{"compound": "Ca3Mg3Ni4O12", "space_group": "No. 65", "method": "DFT-r2SCAN", "remark": "doubtful: the cell and its end members may not have kept one structure", "mixing enthalpy with respect to I4/mmm Ca3Ni2O6 and I4/mmm Mg3Ni2O6 [meV per atom]": 21.17}